First-principles data

Crystal; Symmetry; Theory; Result
Ba2Sr2Fe3O8; I4/mmm; r2SCAN meta-GGA; magnetic moment 0.00 μB per atom
KCaAs; P63/mmc; HSEsol; "computed least direct gap 1.45 eV; density 3.23 g/cm³; energy above competing phases 92 meV/atom"
P2TeO7; P2_1; r2SCAN meta-GGA; computed band gap 4.74 eV
LiRhPtGa; F-43m; r2SCAN meta-GGA; magnetic moment 0.00 μB per atom